- amorphous gallium zinc oxide with an atomic Ga:Zn ratio of 2:1, O atom (bonded to 3 Ga and 1 Zn; 2.95 Å from the defect) at interstitial H (charge -1; as H on metal; nearest metals Ga at 1.5 Å, Zn at 2.4 Å, Ga at 2.5 Å, Ga at 2.9 Å and Ga at 3.3 Å): DFT-r2SCAN (remark: such values missed their lab check; a learned potential made the glass; usually not the lowest form at this charge) quadrupole coupling C_Q of ¹⁷O -2.76 MHz, field-gradient asymmetry η 0.63
- amorphous indium gallium oxide with an atomic In:Ga ratio of 1:5, O atom (bonded to 3 Ga at 1.85 to 1.91 Å) (the higher in coupling of 2 such), quenched sample no. 5, free of defects: DFT-r2SCAN (remark: such values missed their lab check; a learned potential made the glass) quadrupole coupling C_Q of ¹⁷O 6.24 MHz, field-gradient asymmetry η 0.25
- amorphous gallium zinc oxide with an atomic Ga:Zn ratio of 5:1, O atom (bonded to 3 Ga at 1.81 to 1.93 Å), quenched sample no. 5, free of defects: DFT-r2SCAN (remark: such values missed their lab check; a learned potential made the glass) quadrupole coupling C_Q of ¹⁷O 5.54 MHz, field-gradient asymmetry η 0.61
- amorphous indium gallium oxide with an atomic In:Ga ratio of 2:1, O atom (bonded to 4 In at 2.13 to 2.25 Å), quenched sample no. 5, free of defects: HSE06 on r2SCAN geometries (remark: such values missed their lab check; a learned potential made the glass) quadrupole coupling C_Q of ¹⁷O -1.89 MHz